Computed values

## Ag2AuSbSe4 (I-4)
r²SCAN+rVV10 results
average Bader charge of Ag: 0.33 e
average Bader charge of Au: 0.05 e
average Bader charge of Sb: 1.11 e
average Bader charge of Se: -0.46 e